First-principles data

Y5Ir3 (space group P63/mcm) was studied in DFT (r2SCAN) (remark: the crystal is unstable), where its reaction energy for release of solid Y equals 0.25 eV per Y atom. Y2Ir (space group Pnma, orthorhombic) was studied in DFT (r2SCAN) (remark: the crystal is unstable), where its reaction energy for release of solid Y equals 0 eV per Y atom.